DFT results

The band of the Al-O stretch of OH bonded to Al and Hf (mixed with the Hf-O stretch of OH bonded to Al and Hf; Hf-O stretch of OH bonded to Hf and Si; one mode per cell) at the reacting site after the step Hf-O-H* + AlMe3 → Hf-O-AlMe2* + CH4 (earlier: HfCl4 binds at O-H and loses Cl as HCl, then H2O replaces the grafted group's Cl with OH, releasing HCl (three times)) on α-cristobalite SiO₂(101) with a single-silanol density of 4.9 nm⁻² (1.6 nm² cell) was studied in GGA-PBEsol (remark: not checked against measurements; the product may have lower forms; less sure, as it couples to atoms that were held), where its infrared intensity (per cell, field normal to the surface) equals 0.2 km/mol. Within rev-vdW-DF2, the band of the symmetric Mo-C stretch of CH2 bonded to three Mo (mixed with the rock of CH2 bonded to three Mo; 2 modes per cell) at the reacting site after the step Me* → CH2* + H* (earlier: Me is adsorbed alone) on bare Mo(110) (1.1 nm² cell) (remark: not checked against measurements; the product may have lower forms) is found to have an infrared intensity (per cell, field normal to the surface) of 1.0 km/mol. Within r2SCAN+rVV10, the band of the wag of NH2 bonded to Hf and Si (the 2nd highest in wavenumber of 3 such; one mode per cell) at the reacting site before the step N-H* + N-HfCl3* → (N)2HfCl2* + HCl (earlier: HfCl4 binds at N-H and loses Cl as HCl) on β-Si3N4(0001) with 6.0 NH2 and 6.0 NH per nm² (1.5 nm² cell) (remark: not checked against measurements) is found to have an infrared intensity (per cell, field normal to the surface) of 37 km/mol. Within GGA-PBEsol, the band of the bend of OH bonded to Ga and In (the 5th highest in wavenumber of 5 such; one mode per cell) at the reacting site after the step O-SiH2(NEt2)* + H2O → O-SiH2(OH)* + HNEt2 (earlier: SiH2(NEt2)2 binds at O-H and loses NEt2 as HNEt2) on amorphous InGaZnO₄ surface model (OH coverage = 6.9 nm⁻²) (1.2 nm² cell) (remark: not checked against measurements; one small patch, and a learned potential made the glass; the product may have lower forms) is found to have an infrared intensity (per cell, field normal to the surface) of 16 km/mol. Within GGA-PBEsol, the band of the antisymmetric Ge-H stretch of GeH2 bonded to two Ge (mixed with the Ge-H stretch of GeH2 bonded to Ge; one mode per cell) at the reacting site after the step Ge2H6(g) → Ge2H5* + H* (at the two atoms of one dimer (bare Ge and bare Ge)) on clean Si(001)-2×1 (2.4 nm² cell) (remark: not checked against measurements; the product may have lower forms; rough, from few k-points) is found to have an infrared intensity (per cell, summed over both in-plane directions) of 58 km/mol. The band of the up-and-down vibration of H bonded to three Ru (2 modes per cell) at the reacting site after the step SiH2Cl* → SiH2* + Cl* (earlier: SiH2Cl2 dissociates at its bond to Cl) on bare Ru(0001) (1.0 nm² cell) was studied in r2SCAN+rVV10 (remark: not checked against measurements; two H had left the Si atom beforehand, which the equation doesn't show; the product may have lower forms), where its infrared intensity (per cell, field normal to the surface) equals 0.6 km/mol. Within GGA-PBEsol, the band of the Al-O stretch of OH bonded to Al (mixed with the motion of the slab's own bonds; the higher in wavenumber of 2 such; one mode per cell) at the reacting site before the step O-H* + HfCl4 → O-HfCl3* + HCl on amorphous Al2O3 with 7.2 OH per nm² (1.1 nm² cell) (remark: not checked against measurements; one small patch, and a learned potential made the glass; other bonds also changed, which the equation doesn't show; rough, from few k-points) is found to have an infrared intensity (per cell, summed over both in-plane directions) of 130 km/mol. The band of the rock of CH3 bonded to In (the 2nd highest in wavenumber of 3 such; one mode per cell) at the reacting site after the step InMe3 → InMe2* + Me* on bare Rh(111) (1.0 nm² cell) was studied in GGA-PBEsol (remark: not checked against measurements; the product may have lower forms), where its infrared intensity (per cell, field normal to the surface) equals 0.0 km/mol. The band of the Si-H stretch of SiH3 bonded to Si (the higher in wavenumber of 2 such; 2 modes per cell) at the reacting site after the step Si2H6(g) → Si2H5* + H* (at the two atoms of one dimer (bare Si and bare Si)) on clean Si0.5Ge0.5(001)-2×1 (2.5 nm² cell) was studied in GGA-PBEsol (remark: not checked against measurements; the product may have lower forms), where its infrared intensity (per cell, field normal to the surface) equals 39 km/mol.